Computed values

- Sn2SiGeO8 (Immm): DFT-PBEsol (remark: doubtful: it includes the strain energy of another functional's geometry) ΔH_mix relative to SnGeO4 (Cmmm) and SnSiO4 (Cmmm) 2.763 meV/atom